Simulation summary

| Compound | Symmetry | Functional | Elastic shear modulus [GPa] | E-modulus [GPa] |
|---|---|---|---|---|
| FeGa | P6/mmm, #191 | r2SCAN | 72 | 179 |
| CuIn3Se5 | P1, #1 | r2SCAN+rVV10 | 19 | 48 |
| NaYMg30O32 | P4/mmm | r2SCAN | 126 | 301 |
| Ir16Si15Sb | Cm | r2SCAN | 90 | 237 |
| HfSi2O6 | C2/c, #15 | r2SCAN | 56 | 139 |
| PrLu8Y7O16(O2)8 | Cm, #8 | r2SCAN | 66 | 174 |
| Bi7Cu16NbO32 | C2 | r2SCAN+U | 52 | 141 |
| BaAg2SiTe4 | I222, #23 | r2SCAN+rVV10 | 13 | 34 |
| 1T-TaTe2 | P-3m1, #164 | r2SCAN+rVV10 | 24 | 60 |
| TaNi | Cmcm, #63 | r2SCAN | 67 | 184 |
| Rb2Pb4O7 | P-1, #2 | r2SCAN | 19 | 49 |
| CaBi2Te4 | R-3m, #166 | r2SCAN+rVV10 | 19 | 47 |
| Er2OsAl3 | P6_3/mmc, #194 | r2SCAN | 74 | 183 |
| CrTeCl | Pmmn, #59 | r2SCAN+rVV10 | 18 | 46 |
| L21 CeAu2In | - | r2SCAN | 17 | 48 |
| LaAgTe2 | P2/m, #10 | r2SCAN+rVV10 | 14 | 37 |
| Cu15Al4Sn | P4/m, #83 | r2SCAN | 49 | 132 |
| Dy3Ag6Sn5 | Immm, #71 | r2SCAN+rVV10 | 37 | 97 |
| Ba2MgB6O12 | R-3, #148 | r2SCAN+rVV10 | 37 | 95 |
| chalcopyrite-ordered InGaAs2 | - | r2SCAN+rVV10 | 37 | 93 |
| RaSc2O2 | I4/mmm, #139 | r2SCAN+rVV10 | 24 | 59 |
| Sc4Sn3 | I-43d, #220 | PBEsol | 42 | 106 |
| B2 RhGa | - | r2SCAN | 77 | 206 |
| Cu3Si | P6_3/mmc, #194 | r2SCAN | 62 | 166 |